Calculated properties

At the hybrid DFT (HSE06) level, MoIn2SbO8 (Cmmm) shows a largest spin moment on one atom of 0.885 μB.